Computed values

* single Al_ad on bare, dimerized Si(100) (buckled, p(2×2)), unreacted with the surface: HSE06+D3(BJ)//r2SCAN+rVV10 (remark: the same calculation in r2SCAN+rVV10 missed its lab check; the program warned about an electronic state) E_b = E_slab + E_atom − E_slab+atom 3.14 eV